Calculated properties

crystal; symmetry; case; method; remark; result
amorphous mixed oxide of indium, gallium and zinc in the atomic proportions 5:1:6; -; O atom (bonded to 2 In, 1 Ga and 1 Zn at 1.86 to 2.48 Å), defect-free, melt-quenched sample 7; DFT-r2SCAN; "such values missed their lab check; a learned potential made the glass"; "¹⁷O quadrupole coupling constant (C_Q) 2.85 MHz; ηQ 0.50"
Mo (molybdenum); Im-3m; interstitial iodine diffusion, at the energy maximum along the 3D migration pathway, I 8-fold coordinated by Mo, host Mo pushed off regular sites; DFT-r2SCAN; -; "lower I vibrational frequency ħω normal to the jump path in a rigid host lattice 25 meV; ħω of I (stiffer of two modes perpendicular to the path, fixed host) 32 meV"
MgZnO2 (Pmc21) with 6.25% of the Mg sites occupied by Sn (1.3×10²¹ cm⁻³); -; periodically doped ordered alloy, neutral impurities, r2SCAN cell parameters from before doping, excluding SOC; HSE06 on r2SCAN geometries; not checked against measurements; "conduction electron group velocity as a fraction of the undoped band's at the filling level for one electron per dopant atom, corrected for folding by the dopant superlattice 0.82; unfolded conduction band (CB) weight at the Fermi level for an electron density equal to the dopant density 73 %; Sn character of the conduction band at the Fermi level corresponding to one electron per dopant 7.2 %; projected weight of the undoped conduction band on the atom to be replaced, at the level one electron per dopant would reach 0.6 %"
cubic yttrium oxide; -; germanium atom occupying an yttrium lattice site, charge 0, spin 1/2, on the Y site with 6 O at a mean 2.28 Å, about C3 symmetry, nucleus: Ge with 3 O at 1.89 Å, part of the defect and with the most spin; DFT-HSE06; "this charge is never the stable one; the isotropic part lacks core polarization"; "smallest-magnitude principal value of the ⁷³Ge hyperfine tensor -937 MHz; ⁷³Ge principal hyperfine coupling constant of intermediate magnitude -937 MHz; ⁷³Ge principal hyperfine coupling constant (largest in magnitude) -980 MHz"
gaseous SeH(OEt); -; name: ethoxohydridoselenium; binary-encounter-Bethe (BEB) theory on Hartree-Fock orbitals with an ωB97M-V threshold; this method missed its lab check; peak total electron-impact ionisation cross-section 11.0 Å²
a-InZnO (In:Zn = 1:3); -; "O atom (bonded to 1 In and 3 Zn; 3.08 Å from the defect) at an O vacancy (charge +2; the missing O was bonded to 1 In and 3 Zn; nearest metals Zn at 2.4 Å, In at 2.4 Å, Zn at 2.5 Å, Zn at 2.7 Å and Zn at 2.9 Å)"; HSE06 on r2SCAN geometries; "such values missed their lab check; a learned potential made the glass"; ¹⁷O quadrupole coupling constant (C_Q) 2.46 MHz
C; Fd-3m; interstitial B at the 90° Shockley partial, Burgers vector 1/6⟨112⟩, line along ⟨110⟩, glide plane (111), core structure: glide set, with the double-period reconstruction, one defect per 10.1 Å of line; DFT-r2SCAN; -; "distance between B and its closest neighboring atom at the core, charge 0 1.54 Å; Loewdin partial charge of the boron atom at the dislocation core, for overall defect charge 0 0.06 e; lowest-energy site to core center distance (q = 0) 2.2 Å; percentage excess in Voronoi volume, in the pristine core, at its preferred site in charge state 0 -3.5 %"
zinc-blende SiGe; F-43m; interstitial O next to interstitial O, an ordered alloy, charge 0, Cs symmetry, local vibrational mode: the 7th highest of 7, in a phonon gap; DFT-r2SCAN; its lab check passed, but had no case like this; ¹⁶O → ¹⁸O isotope shift of the harmonic frequency (both defect O atoms substituted) -5.2 1/cm